First-principles data

Calculations on the first transition state in the aqueous cleavage of the Sn-O bond of Sn(CH3)2(OH)-OSn(OH)2CH3 (a cluster model of a tin-oxo resist) by H2O2 (keeping its O-O bond) (3 further explicit waters, etchant at 1 mol/L, a path on which the metal first binds the new group; at this point: Sn-O forms and H transfer) with ωB97M-V/SMD//B3LYP-D4 yield a WBI of the Sn–O bond to the leaving group of 0.44, an intrinsic atomic orbital (IAO) charge on the Sn center of 1.72 e, a leaving O atom charge (IAO) of -0.85 e and a Wiberg bond index (WBI) for the incipient Sn–O bond of 0.24.